| compound | symmetry | functional | remark | alloy formation enthalpy from the Cmcm parent compounds WB and NiB [meV atom⁻¹] |
|---|---|---|---|---|
| B4 Ni1 W3 | Cm | DFT-PBEsol | doubtful: the cell and its end members may not have kept one structure | 70.33 |